Computed values

CdHgSe2 (P4/mmm) was studied in HSE, where its theoretical bandgap equals 0.00 eV.

LuPdAl (Pnma) was studied in HISS, where its theoretical bandgap equals 0.00 eV.

lead oxalate (PbC2O4) (C2/c) was studied in rev-vdW-DF2, where its theoretical bandgap equals 2.77 eV.

Within DFT-LDA, Ti2WAl2 (C2/m) (at 10 GPa) is found to have a theoretical bandgap of 0.00 eV.

B2AsP (P-4m2) was studied in HSE, where its theoretical bandgap equals 1.55 eV.

silicon diselenide (SiSe2) (P-3m1) (biaxially strained by +0.75% in the (0001) plane) was studied in r²SCAN+D3(BJ), where its theoretical bandgap equals 0.77 eV. Experimentally, unstrained SiSe2 (phase not stated) has a band gap of 2.4 eV.

Within mBEEF, NiWSb2 (P6_3/mmc) is found to have a theoretical bandgap of 0.00 eV.

Within GGA-PBEsol, NbWMoCo5 (Amm2) is found to have a theoretical bandgap of 0.00 eV.

Within GGA-PBEsol, InAl4NAs4 (Imm2) is found to have a theoretical bandgap of 0.20 eV.

ZrTiSn2Se2 (P4mm) was studied in HSE12, where its theoretical bandgap equals 0.00 eV.

NpRh2Ge2 (I4/mmm) (biaxially strained by +1.5% in the (110) plane) was studied in AM05, where its theoretical bandgap equals 0.00 eV.

Within GGA-PBEsol, Hf4N3 (C2/m) ((001)-plane biaxial strain: -3%, cell clamped out of plane) is found to have a theoretical bandgap of 0.00 eV.

Pt5CuP (P4/mmm) (-2.4% uniaxial strain along [100]) was studied in LAK, where its theoretical bandgap equals 0.00 eV.

Within r²SCAN0, LiC2Se2 (C2/m) is found to have a theoretical bandgap of 1.85 eV.

baddeleyite-type titanium dioxide was studied in PBE0, where its theoretical bandgap equals 4.68 eV. When TiO2 (anatase, I41/amd) is measured, the band gap is 3.28 eV (commercial powder, 9 m2/g).

Within r²SCAN, GeSiO4 (Fdd2) (+1.5% uniaxial strain along [001]) is found to have a theoretical bandgap of 5.11 eV.

InP3N4 (Cm) was studied in HSE, where its theoretical bandgap equals 0.00 eV.

Within SCAN, L10 NbIr (ε = +2% along [001], all other strain components zero) is found to have a theoretical bandgap of 0.00 eV. In experiments on unstrained NbIr (phase not stated), the band gap is 0 eV (a metal, no gap).

Within PBEsol+SOC, TaMoCo5Ni (P4/mmm) is found to have a theoretical bandgap of 0.00 eV.

Na2Ta2Se3S (P3m1) (biaxially strained by -2% in the (0001) plane) was studied in r²SCAN, where its theoretical bandgap equals 0.70 eV.

V2Ta4C3N3 (P3m1) was studied in r²SCAN, where its theoretical bandgap equals 0.00 eV.

LaNi2Sb2 (I4/mmm) was studied in HSE, where its theoretical bandgap equals 0.00 eV.

Within HSE, Nb2MoReSe8 (P3m1) (on the lattice of Nb2MoReS8) is found to have a theoretical bandgap of 0.00 eV.

Hf2NbSb (Ama2) (constrained to the Ti2NbSb lattice) was studied in DFT-LDA, where its theoretical bandgap equals 0.00 eV.

distrontium iridium tetroxide (Sr2IrO4) (P4/mmm) (biaxially strained by -3% in the (100) plane) was studied in HSE, where its theoretical bandgap equals 1.74 eV. As measured, unstrained Sr2IrO4 (I41/acd) has a band gap of 0.24 eV.

LaScAl2O6 (Imm2) was studied in vdW-DF-cx, where its theoretical bandgap equals 3.69 eV.

RbBrI6 (R-3m) was studied in HSE, where its theoretical bandgap equals 1.81 eV.

Mo3Co3Ni2 (Pmm2) was studied in r²SCAN, where its theoretical bandgap equals 0.00 eV.

Within WC, Co2PtNiN (P4/mmm) (at 10 GPa) is found to have a theoretical bandgap of 0.00 eV.

Within HSE, Al2O3 (C2/m) is found to have a theoretical bandgap of 6.52 eV. As measured, Al2O3 (phase not stated) has a band gap of 8.7 eV.

Within GGA-PBEsol, FeZnZr2O6 (R3) is found to have a theoretical bandgap of 0.00 eV.

Co5Ga4Al (P4/mmm) (+1.5% uniaxial strain parallel to [110]) was studied in MS-B86bl, where its theoretical bandgap equals 0.00 eV.